Computed values

Q: What does RPBE//r2SCAN+rVV10 give for the etch step (*O)3SiF + HCl(g) + NH3(g) → (*O)2SiClF + *OH + NH3(g) (HCl breaking the Si-O back bond, with NH3 as the proton's relay) on amorphous SiO2 with 4.1 OH per nm² (at the Si that starts bonded to F at 1.58, O at 1.60, O at 1.61 and O at 1.63 Å, whose 1.63 Å bond breaks, 1.45 nm² cell) (remark: r2SCAN+rVV10 missed its lab check on barriers; a higher saddle may lie on the way; a proton is already shared or passed in the adsorbed state; one patch of a glass that a learned potential made; one site of one small amorphous model; the reference surface relaxed to a lower form; the saddle covers only a later part of the step; the surface is metastable, as it has a lower form)?
A: The activation barrier (from the adsorbed state) is 1.45 eV.

Q: What does PBEsol on HSE06 geometries give for Sr incorporated on the Hf sublattice in monoclinic HfO2 [P2_1/c] (charge -1, spin 1/2, about C1 symmetry, nucleus: O with 1 O at 2.09 Å and 4 Hf at 2.18 to 2.43 Å, 2.09 Å from the atom with the most spin) (remark: this charge is never the stable one)?
A: The isotropic ¹⁷O hyperfine coupling a is -59.5 MHz, the axial ¹⁷O hyperfine coupling b (A∥ = a + 2b) is -60.4 MHz, the quadrupole coupling eQVzz/h of ¹⁷O is -5.60 MHz and the net spin on the atom (in its Voronoi cell) is 0.383 electrons.